Calculated properties

Within LDA on r2SCAN+rVV10 geometries, a polar Pca2_1 Hf0.5Zr0.5O2(001) slab between the (110) faces of two molybdenum electrodes shorted together (8 cation planes thick, ordered alloy, bcc Mo strained to fit the film, abrupt single-domain model, polarization counted from cubic fluorite, with 1 O removed for each outermost cation at its top interface, polarized away from the top interface) (remark: not checked against measurements) is found to have an n-type Schottky barrier shift at the top interface with respect to the stoichiometric case of -0.22 eV.